Computed values

According to DFT-r2SCAN, Al2SiS (I-42d, no. 122) has a powder d of 25.9 pm/V, a largest d with pump and harmonic polarised alike of 35.4 pm/V and a Miller ratio of 0.057 pm/V.
At the HSE06 + SOC level, holes in the valence band of perovskite BiRhO3 shows a Seebeck coefficient at 600 K (doping 1e+18 per cm³) of 757 μV/K, a Seebeck coefficient at 600 K (doping 1e+19 per cm³) of 559 μV/K, a Seebeck coefficient at 600 K (doping 1e+20 per cm³) of 361 μV/K and a Seebeck coefficient at 600 K (doping 1e+21 per cm³) of 168 μV/K.
According to r2SCAN + SOC, electrons in rock-salt SrTe (Fm-3m) has a highest power factor over relaxation time (300 K) of 10 ×10¹⁰ W/(m K² s), a highest power factor over relaxation time (600 K) of 28 ×10¹⁰ W/(m K² s) and a highest power factor over relaxation time (900 K) of 50 ×10¹⁰ W/(m K² s).
According to r2SCAN+U, Mg2NiTa2O8 (C2/c, no. 15) (remark: without LO-TO splitting) has a highest zone-center phonon frequency of 865 cm-1.
According to HSE06 + SOC, holes in the valence band of Cs2HfF6 (caesium hexafluorohafnate) (P-3m1, no. 164) (remark: The holes are so heavy that they may hop rather than move in bands, which the calculation assumes) has a Seebeck coefficient at 300 K (doping 1e+18 per cm³) of 764 μV/K, a Seebeck coefficient at 300 K (doping 1e+19 per cm³) of 566 μV/K, a Seebeck coefficient at 300 K (doping 1e+20 per cm³) of 370 μV/K and a Seebeck coefficient at 300 K (doping 1e+21 per cm³) of 191 μV/K.
At the r2SCAN + SOC level, Ba4Si2Te5Se3 (P1) shows a undoped Seebeck coefficient with scattering by density of states (900 K) of 201 μV/K.
According to HSE06 + SOC, Hf2Pt2AlSb (I-42d, no. 122) has a undoped Seebeck coefficient with scattering by density of states (600 K) of -565 μV/K and a undoped Seebeck coefficient with scattering by density of states (900 K) of -356 μV/K.
At the r2SCAN+rVV10 level, Sr5CaS6 (C2/m, no. 12) shows a volume of 26.5 Å³/atom.